According to rev-vdW-DF2, WF3 adsorbed on the W (110) facet has a shortest bond from adsorbate W to surface W of 2.59 Å, a shortest bond from adsorbate F to surface W of 2.15 Å and a longest W-F bond length within the adsorbate of 2.02 Å.